[HSE06 on r2SCAN geometries] a-InGaZnO4 (cooling rate 270 K/ps), Zn atom (bonded to 4 O; to 5 O without the defect; 2.82 Å from the defect) at interstitial H (charge -1; as a hydroxyl; nearest metals Ga at 2.5 Å, Zn at 2.6 Å, Zn at 2.7 Å, In at 2.7 Å and Zn at 2.8 Å) (remark: such values missed their lab check; a learned potential made the glass; it may ionize in a larger cell; metals trap two of the electrons, and in HSE06 such forms are almost never as stable as charge +1; includes a lasting rearrangement of the glass): ⁶⁷Zn NQCC (C_Q) = -25.4 MHz